When an Al-on-N antisite defect (Al_N) in 2H-aluminum nitride (charge +3, spin 1/2, about C1 symmetry, nucleus: Al with 3 N at 1.83 to 1.87 Å and 1 Al at 2.54 Å, 2.54 Å from the atom with the most spin) is calculated with DFT-HSE06 (remark: this charge is never the stable one; the isotropic part lacks core polarization), the principal ²⁷Al hyperfine value (smallest in size) is 88.0 MHz, the principal ²⁷Al hyperfine value (middle in size) is 88.5 MHz and the principal ²⁷Al hyperfine value (largest in size) is 124 MHz. When an Na atom inserted into amorphous In2O3 (charge: +1, configurational average over supercells) is calculated with DFT-r2SCAN (remark: not checked against measurements; a learned potential made the glass), the barrier to migrate 10 Å from its lowest site is 2.13 eV.